Computed values

IrNi₃Pd₂ (Amm2, No. 38) by r²SCAN → average distance between Pd and its 12 nearest neighbours 2.646 Å
Pd₃Pt₂Ag₃ (Amm2, No. 38) by r²SCAN → average distance between Pd and its 12 nearest neighbours 2.807 Å
FeCo₄Pd₃Pt₂ (Pmmm, No. 47) by PBEsol → average distance between Pd and its 12 nearest neighbours 2.636 Å
FeCo2Pd2Pt (Cm) by PBEsol → average distance between Pd and its 12 nearest neighbours 2.679 Å, average distance between Pt and its 12 nearest neighbours 2.669 Å
Mn2Fe2Pd5PtNi6 (Fmmm) by PBEsol → average distance between Pd and its 12 nearest neighbours 2.618 Å
WPdAu₃ (Cm, No. 8) by r²SCAN → average distance between Pd and its 12 nearest neighbours 2.853 Å, average distance between Au and its 12 nearest neighbours 2.862 Å
CrFePd₃Pt₃ (Amm2, No. 38) by r²SCAN → average distance between Pd and its 12 nearest neighbours 2.749 Å
CoPdPt₃Ni₄ (Fmm2, No. 42) by r²SCAN → average distance between Pd and its 12 nearest neighbours 2.653 Å
CoPd₃PtNi₄ (Fmm2, No. 42) by r²SCAN → average distance between Pd and its 12 nearest neighbours 2.645 Å